α-cristobalite SiO2(101) with 4.9 NH2 per nm², reaction N-H* + MoCl5 → N-MoCl4* + HCl, 1.63 nm² cell; rev-vdW-DF2//r2SCAN+rVV10 (remark: r2SCAN+rVV10 missed its lab check on barriers; the slab has a lower form; the surface is metastable, as it has a lower form); activation barrier (from the adsorbed state) 0.52 eV; transition-state energy (relative to the separated reactants) -0.90 eV